DFT results

α-quartz SiO2 in P3221, As on Si's site next to C on O's site, charge 0, spin 1/2, about C1 symmetry, nucleus: O with 1 C at 1.35 Å and 1 Si at 1.64 Å, 1.35 Å from the atom with the most spin by r2SCAN on HSE06 geometries (remark: in a test radical the isotropic part was over 25% off the all-electron value) → ¹⁷O hyperfine coupling (Axx + Ayy + Azz)/3 -38.6 MHz, ¹⁷O dipolar hyperfine coupling T (A∥ = a_iso + 2T) -19.2 MHz
monoclinic HfO2 in No. 14, Mo on the Hf site, charge 0, spin 1, about C1 symmetry, nucleus: O with 1 Mo at 2.13 Å and 3 Hf at 2.14 to 2.25 Å, 2.13 Å from the atom with the most spin by PBEsol on HSE06 geometries → ¹⁷O hyperfine coupling (Axx + Ayy + Azz)/3 0.07 MHz, ¹⁷O dipolar hyperfine coupling T (A∥ = a_iso + 2T) -2.51 MHz, nuclear quadrupole coupling constant of ¹⁷O -2.08 MHz, local spin population from Voronoi analysis 0.051 electrons